DFT results

Calculations on Ga3AlN4 [Cm] with WC yield a hole effective mass (harmonic mean over directions) of 0.481 m₀.

With r2SCAN, we obtain for ordered Si0.5Ge2.5N4 [I-4, no. 82] (ε_biax = +2% in the (001) plane) (remark: doubtful) a hole effective mass (harmonic mean over directions) of 1.575 m₀.

Calculations on O6 Sn1 Sr2 Ti1 [P4/mmm, no. 123] (at 4 GPa) with PBE+U (remark: doubtful) yield a hole effective mass (harmonic mean over directions) of 1.066 m₀.

With PBEsol, we obtain for O5 Ta2 [Pbam, no. 55] (remark: doubtful) a hole effective mass (harmonic mean over directions) of 4.787 m₀.

With PBE, we obtain for ordered Ta1.5Nb0.5O5 [Amm2, no. 38] (ε_biax = -3.6% in the (001) plane) (remark: doubtful) a hole effective mass (harmonic mean over directions) of 2.002 m₀.

With LDA, we obtain for Mg2ScGa3O8 [Cm] (+1.5% biaxial strain in the (001) plane) (remark: doubtful) a hole effective mass (harmonic mean over directions) of 1.092 m₀.

With r2SCAN, we obtain for ordered AlP0.75As0.25 [Cm, no. 8] (-3.6% axial strain along [010] at fixed cross-section) a hole effective mass (harmonic mean over directions) of 0.345 m₀, a strain energy per atom of 14.75 meV per atom and a uniaxial stress (tension positive) of -6.381 GPa.

With PBE, we obtain for O4 Si1 Zr1 [Ima2, no. 46] (at 3 GPa) (remark: doubtful) a hole effective mass (harmonic mean over directions) of 2.632 m₀.

Calculations on Nb1 O5 V1 [Cm, no. 8] with LAK yield a hole effective mass (harmonic mean over directions) of 2.066 m₀.

With PBEsol, we obtain for Cu8O2SeS [F-43m] (-2% biaxial strain in the (001) plane) a hole effective mass (harmonic mean over directions) of 0.387 m₀, a strain energy per atom of 0.849 meV per atom and a mean in-plane stress (negative in compression) of -0.362 GPa.

Calculations on minrecordite (CaZnC2O6) with r2SCAN yield a hole effective mass (harmonic mean over directions) of 2.292 m₀.

With PBE+D3(BJ), we obtain for ordered W0.5Mo0.5S2 [P-6m2, no. 187] (ε_biax = +0.5% in the (0001) plane) a hole effective mass (harmonic mean over directions) of 0.654 m₀, a strain energy per atom of 0.785 meV per atom and a mean in-plane stress (negative in compression) of 1.436 GPa.

Calculations on Cd3 Hg1 S6 Zn2 [Cm, no. 8] (uniaxial [100] strain of +1.2%) with PBE yield a hole effective mass (harmonic mean over directions) of 0.318 m₀, a strain energy per atom of 0.568 meV per atom and a uniaxial stress (tension positive) of 0.702 GPa.

Calculations on ordered Ge0.125Si0.875 [Amm2, no. 38] (+1% equibiaxial strain in (100), other strain components zero) with PBEsol yield a hole effective mass (harmonic mean over directions) of 0.191 m₀.

With PBE, we obtain for a freestanding sheet of O4 Sn3 Zn1 (in-plane strain: +1.5%, biaxial) a hole effective mass (harmonic mean over directions) of 3.521 m₀.

With revTPSS, we obtain for Fe1 Na2 O3 [Cmc21, no. 36] (ε_biax = +1% in the (001) plane) a hole effective mass (harmonic mean over directions) of 1.873 m₀ and a largest on-site spin moment of 2.748 Bohr magnetons.